First-principles data

| Formula | Symmetry | System | Theory | Surface energy [J m-2] |
|---|---|---|---|---|
| Ba2CaB2N4 | R-3m | (01-11) surface | r2SCAN+rVV10 | 1.08 |
| (0 0 1)-oriented Al4IrSr surface | Pmma | - | r²SCAN | 0.98 |
| (1 -1 1)-oriented In14Ge6SeS28 surface | P-1 | - | r²SCAN | 0.24 |
| (2 1 0)-oriented CuZrGe surface | Pnma | - | r²SCAN | 1.59 |